DFT results

compound & symmetry & functional & result \\
\hline
NiRhAl2 & P4/mmm & r2SCAN & mean Bader effective charge QB of Ni -1.37 e; mean Bader effective charge QB of Rh -2.59 e; mean Bader effective charge QB of Al 1.98 e \\
Cs3Ag2CdBr9 & P-3m1 & r²SCAN+rVV10 & mean Bader effective charge QB of Cs 0.86 e; mean Bader effective charge QB of Ag 0.66 e; mean Bader effective charge QB of Cd 1.06 e; mean Bader effective charge QB of Br -0.55 e \\
VCrRuSi & F-43m & r2SCAN & mean Bader effective charge QB of V 0.98 e; mean Bader effective charge QB of Cr 0.35 e; mean Bader effective charge QB of Ru -1.15 e; mean Bader effective charge QB of Si -0.18 e \\
Mg3NiGa3 & C2/m & r2SCAN & mean Bader effective charge QB of Mg 1.55 e; mean Bader effective charge QB of Ni -1.14 e; mean Bader effective charge QB of Ga -1.17 e \\
K3Fe2Br8 & P-1 & r²SCAN+U+rVV10 & mean Bader effective charge QB of K 0.87 e; mean Bader effective charge QB of Fe 1.34 e; mean Bader effective charge QB of Br -0.66 e \\
Ca2IrGe2 & P4/mbm & r2SCAN & mean Bader effective charge QB of Ca 1.34 e; mean Bader effective charge QB of Ir -1.21 e; mean Bader effective charge QB of Ge -0.74 e \\
Sc14HfNb & Amm2 & r2SCAN & mean Bader effective charge QB of Sc 0.44 e; mean Bader effective charge QB of Hf -2.10 e; mean Bader effective charge QB of Nb -3.10 e \\
Mg4InGa15 & P4/mmm & r2SCAN & mean Bader effective charge QB of Mg 1.58 e; mean Bader effective charge QB of In 0.22 e; mean Bader effective charge QB of Ga -0.44 e \\
NiPd3Sb2 & Cmc21 & r2SCAN & mean Bader effective charge QB of Ni -0.04 e; mean Bader effective charge QB of Pd -0.28 e; mean Bader effective charge QB of Sb 0.44 e \\
Ni2Fe3Sn(PO4)6 & R3 & r²SCAN+U & mean Bader effective charge QB of Ni 1.47 e; mean Bader effective charge QB of Fe 2.07 e; mean Bader effective charge QB of Sn 2.75 e; mean Bader effective charge QB of P 3.91 e; mean Bader effective charge QB of O -1.47 e \\
LaSiBO5 & P3121 & r2SCAN & mean Bader effective charge QB of La 2.30 e; mean Bader effective charge QB of Si 3.31 e; mean Bader effective charge QB of B 2.44 e; mean Bader effective charge QB of O -1.61 e \\
Ca2MgAu9Zn2 & C222 & r2SCAN & mean Bader effective charge QB of Ca 1.48 e; mean Bader effective charge QB of Mg 1.62 e; mean Bader effective charge QB of Au -0.61 e; mean Bader effective charge QB of Zn 0.48 e \\
FeCuZn2 & R-3m & r2SCAN & mean Bader effective charge QB of Fe 0.05 e; mean Bader effective charge QB of Cu -0.12 e; mean Bader effective charge QB of Zn 0.04 e \\
LiCaBrCl2 & P21/m & r²SCAN+rVV10 & mean Bader effective charge QB of Li 0.90 e; mean Bader effective charge QB of Ca 1.60 e; mean Bader effective charge QB of Br -0.82 e; mean Bader effective charge QB of Cl -0.84 e \\
CsRb2BiI6 & R3 & r²SCAN+rVV10 & mean Bader effective charge QB of Cs 0.82 e; mean Bader effective charge QB of Rb 0.84 e; mean Bader effective charge QB of Bi 1.24 e; mean Bader effective charge QB of I -0.62 e \\
Ac4SbBr5 & C2/m & r²SCAN+rVV10 & mean Bader effective charge QB of Ac 1.55 e; mean Bader effective charge QB of Sb -2.04 e; mean Bader effective charge QB of Br -0.83 e \\
TiRuPtZn & F-43m & r2SCAN & mean Bader effective charge QB of Ti 1.56 e; mean Bader effective charge QB of Ru -0.63 e; mean Bader effective charge QB of Pt -1.34 e; mean Bader effective charge QB of Zn 0.40 e \\
NaCo(SO4)2 & C2/m & r²SCAN+U & mean Bader effective charge QB of Na 0.92 e; mean Bader effective charge QB of Co 1.86 e; mean Bader effective charge QB of S 4.09 e; mean Bader effective charge QB of O -1.37 e \\
Ti3Ni2Ir & Cmmm & r2SCAN & mean Bader effective charge QB of Ti 1.40 e; mean Bader effective charge QB of Ni -1.20 e; mean Bader effective charge QB of Ir -1.80 e \\
La4Ni2Cu & Cc & r2SCAN & mean Bader effective charge QB of La 1.02 e; mean Bader effective charge QB of Ni -1.46 e; mean Bader effective charge QB of Cu -1.15 e \\
VCoB2 & Pnma & r2SCAN & mean Bader effective charge QB of V 1.33 e; mean Bader effective charge QB of Co -0.16 e; mean Bader effective charge QB of B -0.59 e \\
TiPt2Zn2Ga & Pmc21 & r2SCAN & mean Bader effective charge QB of Ti 1.53 e; mean Bader effective charge QB of Pt -1.41 e; mean Bader effective charge QB of Zn 0.37 e; mean Bader effective charge QB of Ga 0.53 e \\
K2NaCu2Cl6 & C2/m & r²SCAN+U+rVV10 & mean Bader effective charge QB of K 0.88 e; mean Bader effective charge QB of Na 0.88 e; mean Bader effective charge QB of Cu 0.75 e; mean Bader effective charge QB of Cl -0.69 e \\
cyclooctasulfur oxide & Pca21 & r²SCAN+rVV10 & mean Bader effective charge QB of S 0.16 e; mean Bader effective charge QB of O -1.24 e \\
Ti3Ir2Ge3 & P-62m & r2SCAN & mean Bader effective charge QB of Ti 1.43 e; mean Bader effective charge QB of Ir -1.40 e; mean Bader effective charge QB of Ge -0.50 e \\
NiRh2Ir3 & C2/c & r2SCAN & mean Bader effective charge QB of Ni 0.30 e; mean Bader effective charge QB of Rh 0.04 e; mean Bader effective charge QB of Ir -0.13 e \\
MgInGa4 & Immm & r2SCAN & mean Bader effective charge QB of Mg 1.56 e; mean Bader effective charge QB of In 0.29 e; mean Bader effective charge QB of Ga -0.46 e \\
Ba2MgPt2Sn3 & Cm & r2SCAN & mean Bader effective charge QB of Ba 1.22 e; mean Bader effective charge QB of Mg 1.39 e; mean Bader effective charge QB of Pt -1.77 e; mean Bader effective charge QB of Sn -0.10 e \\
C15H11ClN2O3 & P-1 & r²SCAN+rVV10 & mean Bader effective charge QB of C 0.35 e; mean Bader effective charge QB of H 0.07 e; mean Bader effective charge QB of O -1.13 e; mean Bader effective charge QB of N -1.22 e; mean Bader effective charge QB of Cl -0.24 e \\
TlTaCl6 & C2/c & r²SCAN+rVV10 & mean Bader effective charge QB of Tl 0.83 e; mean Bader effective charge QB of Ta 2.61 e; mean Bader effective charge QB of Cl -0.57 e \\
La5AsS4 & I4/mmm & r²SCAN+rVV10 & mean Bader effective charge QB of La 1.60 e; mean Bader effective charge QB of As -1.74 e; mean Bader effective charge QB of S -1.56 e \\
Tl2MnScO6 & P1 & r2SCAN & mean Bader effective charge QB of Tl 1.57 e; mean Bader effective charge QB of Mn 1.84 e; mean Bader effective charge QB of Sc 2.11 e; mean Bader effective charge QB of O -1.18 e \\